pristine W(110), 1-hexene adsorbed, 1.13 nm² cell; transition-state theory on rev-vdW-DF2//r²SCAN+rVV10 (remark: this method missed its lab check on desorption); molecular desorption activation energy from the local Arrhenius slope at 250 °C 2.15 eV; lg(k_des/s⁻¹), molecular desorption, T = 150 °C -6.4; lg(k_des/s⁻¹), molecular desorption, T = 250 °C -1.5; lg(k_des/s⁻¹), molecular desorption, T = 350 °C 1.8; lg(k_des/s⁻¹), molecular desorption, T = 450 °C 4.2